| Crystal | Symmetry | Method | Result |
|---|---|---|---|
| CsRe2P2 | #139 | r2SCAN+rVV10, for the best-conducting or the mean polarisation | lowest plasmon resonance energy (max-conductivity or avg. polarization) 10.27 eV |
| KLi2Br3 | #36 | r2SCAN, for one domain at 0 K | absolute c-axis piezoelectric strain coefficient d_33 22.7 pC/N |